| compound | space group | method | bulk modulus [GPa] |
|---|---|---|---|
| In2Mg6N | Fm-3m, cubic | HSE06 | 52 |
| Ti6CdCu2 | Fmmm | PBEsol | 124 |
| Au2BaInZn | I-4m2, tetragonal | PBEsol | 66 |
| ordered Mg0.5Hg0.5SnP2 | I-4, tetragonal | PBEsol | 63 |
| GaMg2SrZn | I4mm, tetragonal | PET-OMAD-S (machine-learned potential) | 39 |
| Ca4Zn3CdSi4 | Imm2 | PBEsol | 56 |
| CdPb2SnTe4 | P2/m, monoclinic | PBEsol | 47 |
| KLaS2 | P63/mmc | LDA | 45 |
| Li2SnSTe2 | P3m1 | HSE06 | 30 |
| GaNaS2 | P-3m1, trigonal | PET-OMat-S (machine-learned potential) | 53 |
| F4InLa | C2/c, monoclinic | PBEsol | 9 |
| Al2Ir5La | I4/mmm, tetragonal | SG4 | 222 |
| AgTa3 | Pm-3n, cubic | r2SCAN | 196 |
| CrFeMn2Ti2 | C2/m, monoclinic | MACE-MPA-0 (machine-learned potential) | 176 |
| Ag2Ga2STe3 | C2 | PET-MAD-S 1.6 (machine-learned potential) | 45 |
| CoFeSb | P4/nmm, tetragonal | PET-OMat-S (machine-learned potential) | 94 |
| Fe6HfSn3Ti2 | Immm, orthorhombic | PET-OMat-S (machine-learned potential) | 176 |
| AuBiOTe | Cmme | PBEsol | 80 |
| TiNbZn6 | P4/mmm | PBEsol | 127 |
| AuNPdSr2 | P4/mmm, tetragonal | PBEsol | 68 |
| Cr3Ir2PtZr6 | Cmmm, orthorhombic | PET-OMat-S (machine-learned potential) | 140 |
| B2CoPd | Amm2, orthorhombic | HSE06 | 257 |
| Ag2CoRhTe8 | C2/m, monoclinic | PBEsol | 43 |
| Ag2BeBr4 | I-42m, tetragonal | GFN1-xTB (tight binding) | 18 |
| F2FeO2Sr2 | I4/mmm, tetragonal | HSE06 | 95 |
| Nb6PdRh | Pm-3, cubic | r2SCAN | 205 |
| SrMgCu2Zn2 | P-3m1 | PBEsol | 58 |
| AgMoPt2 | P4/mmm, tetragonal | HSE12s | 200 |
| PtTiCuAl3 | Pmm2 | PET-OMAD-S (machine-learned potential) | 112 |
| IrMg3Rh2 | Cmmm, orthorhombic | PET-OMat-S (machine-learned potential) | 121 |
| Au2CuMo | P4/mmm, tetragonal | PET-OMat-S (machine-learned potential) | 162 |
| CaInLiZr | F-43m, cubic | BEEF-vdW | 47 |